Simulation summary

We ran DFT (r2SCAN) on Ag migration by the vacancy mechanism in WSi2 [I4/mmm] (on Si's site, paired with a vacancy of Si) and found that its Bader charge of Ag (at the transition state) is -0.47 e, its magnetic moment of Ag (at the transition state) is 0.0 μB, its relaxation volume (at the transition state) is 6.8 Å³, its shortest Ag-Si distance (at the transition state) is 2.47 Å and its shortest Ag-W distance (at the transition state) is 2.70 Å.

When Ag on Ta's site in amorphous Cu50Ta50 (mean over sites) is calculated with DFT (r2SCAN) (remark: a learned potential made the glass), the Bader charge of Ag is -0.64 e, the Bader volume of Ag is 17.8 Å³, the magnetic moment of Ag is 0.0 μB and the distance from Ag to its nearest atom is 2.56 Å.

We ran DFT (r2SCAN) on Ag on Al's site in TiAlN2 [I41/amd] (an ordered alloy) and found that its Bader charge of Ag is 0.51 e, its magnetic moment of Ag is 0.0 μB, its relaxation volume is 8.7 Å³ and its shortest Ag-N distance is 2.21 Å.

We ran DFT (r2SCAN) on cleavage through a sheet of Ag on Cu sites in the (111) plane of Cu [Fm-3m] (4.52 Ag per nm² or 1 per 4 primitive cells of the plane, neutral cell, cut between atomic planes 2.06 Å apart, with Ag on the relaxed surface after cleaving) and found that its Bader charge of Ag is -0.12 e, its shortest Ag-Cu distance is 2.555 Å and its height of Ag above the outermost host atom is 0.38 Å.

When Ag replacing Cd at the I_2 fault, (0001) plane, in CdS [P63mc, #186] (q = -1) is calculated with DFT (r2SCAN), the Bader charge of Ag (on the site nearest the fault plane) is 0.42 e, the distance from Ag to its nearest atom (on the site nearest the fault plane) is 2.551 Å, the Bader charge of Ag (far from the fault) is 0.42 e and the distance from Ag to its nearest atom (far from the fault) is 2.549 Å.

When Ag on Ta's site in TaSi2 [P6222] is calculated with DFT (r2SCAN), the Bader charge of Ag is -0.14 e, the magnetic moment of Ag is 0.0 μB, the relaxation volume is 3.3 Å³, the shortest Ag-Si distance is 2.64 Å and the shortest Ag-Ta distance is 3.24 Å.

When Ag on Hf's site in monoclinic HfO2 [P21/c] (charge -1, atom: Ag with 4 O at 1.96 to 2.04 Å, part of the defect) is calculated with DFT (r2SCAN), the Bader charge of Ag (ground state) is 1.20 e.

We ran DFT (r2SCAN) on Ag migration by the vacancy mechanism in Ta [Im-3m] (on Ta's site, paired with a vacancy of Ta) and found that its Bader charge of Ag (in the lowest state) is -1.15 e, its magnetic moment of Ag (in the lowest state) is 0.0 μB, its relaxation volume (in the lowest state) is -8.8 Å³ and its shortest Ag-Ta distance (in the lowest state) is 2.89 Å.